First-principles data

We ran LDA on Ba3P (P6_3/mcm, no. 193) (at a pressure of 2 GPa) and found that its mean atomic volume is 39 Å³ per atom.